First-principles data

We ran DFT (LDA) on monoclinic NiSnTa2O8 [C2/m] and found that its net magnetic moment μ is 0.17 Bohr magnetons per atom. When trigonal CsRbPb2Sn2O7 [P3] (uniaxially strained by +3% along [1-100], zero transverse strain) is calculated with DFT-PBEsol (remark: doubtful: the cells may differ in a second way, such as a distortion that only some of them made, so their differences needn't come from the stated change), the calculated E_g is 2.70 eV. We ran DFT-PBEsol on tetragonal BaSrTi2O6 [P4/mmm] (remark: doubtful) and found that its direction-averaged hole mass m_h (harmonic mean) is 1.103 mₑ. In experiments on GeO2 (amorphous), the optical gap is 5.6 eV (absorption edge, fused glass). When GeO2 [I41/amd] is calculated with DFT-r2SCAN, the calculated E_g is 3.06 eV. We ran HSE06@PBE on cubic WMoO6 [Fm-3m] (under biaxial strain of +1.2% in the (001) plane) (remark: doubtful: the smearing may have much effect on the result) and found that its calculated E_g is 1.53 eV. We ran DFT (LDA) on monoclinic InGa2AlAs4 [Cm] (under uniaxial strain of -0.75% in the [001] direction) and found that its direction-averaged hole mass m_h (harmonic mean) is 0.092 mₑ, its total energy per atom referenced to zero strain is 0.455 meV per atom and its σ (uniaxial, tension positive) is -0.778 GPa. When tetragonal LiBSiS4 [I-4] is calculated with SevenNet-l3i5 (machine-learned potential), the G_VRH is 24.82 GPa, the Young's modulus E in the Hill approximation is 62.35 GPa, the C11 is 70.48 GPa, the C12 is 17.19 GPa, the C13 is 36.17 GPa and the C33 is 66.62 GPa. We ran PET-OMat-S (machine-learned potential) on orthorhombic FeCoB [Ima2] (+1.5% biaxial strain parallel to (001), zero out-of-plane strain) and found that its total energy per atom referenced to zero strain is 6.896 meV per atom and its half-trace of the in-plane stress tensor (compression negative) is 7.922 GPa. We ran DFT-PBEsol on thortveitite-type In2Ge2O7 (under biaxial strain of +1.5% in the (001) plane) and found that its total energy per atom referenced to zero strain is 2.973 meV per atom and its half-trace of the in-plane stress tensor (compression negative) is 2.609 GPa. In experiments on PdS (P42/m), the band gap is 1.6 eV. When PdS [P63/mmc] is calculated with DFT-r2SCAN, the calculated E_g is 0.00 eV. When tetragonal Ti2Pt2GeSi [P-4m2] is calculated with DFT-r2SCAN (remark: doubtful), the orientationally averaged electronic relative permittivity ε_r,∞ is 16.87 and the isotropically averaged refractive index n(λ → ∞) is 4.107. When PtCo3Ge4 [Pm] is calculated with DFT-PBE, the heat of formation is -0.21 eV per atom. When rhombohedral TlBPAs [R3m] is calculated with DFT-PBEsol, the atomic volume is 19.7 Å³ per atom. We ran PET-OMat-S (machine-learned potential) on tetragonal Ba2YCu3O8 [P4/mmm] (under biaxial strain of +2% in the (001) plane) and found that its atomic volume is 13.1 Å³ per atom. We ran PET-MAD-S 1.6 (machine-learned potential) on orthorhombic SnSiO4 [Cmmm] (under biaxial strain of +0.5% in the (010) plane) and found that its atomic volume is 10.0 Å³ per atom. When monoclinic ScAgBr4 [P2/m] is calculated with PET-OMat-S+D3(BJ) (machine-learned potential), the lowest Γ-point phonon frequency excluding acoustic modes (imaginary reported as negative) is 38.60 cm^-1.